Computed values

cubic SrTiO3 (Pm-3m) with Hf on 3.7% of the Ti sites (6.2×10²⁰ cm⁻³), periodic array of neutral dopants, at the undoped r2SCAN lattice, no spin-orbit coupling by LAK on r2SCAN geometries (remark: the same calculation in HSE06 missed its lab check; forms that distort the whole host were lower) -> calculated doping-induced change in the separation of the host-like conduction and valence band edges 0.036 eV